When the reaction Mo((CH3)3CN)2(N(CH3)2)2* → Mo((CH3)3CN)2(CH3NCH2)(N(CH3)2)* + H* on Mo(110) precovered with 4.6 NH per nm² (slab cell with a surface area of 1.75 nm²) is calculated with rev-vdW-DF2, the C-H distance in the transition state (breaking bond) is 1.60 Å, the magnitude of the transition state's imaginary frequency (rigid slab) is 918 cm-1, the net Bader charge on the adsorbate in the transition state is -1.92 e and the zero-point correction to the forward barrier is -0.17 eV.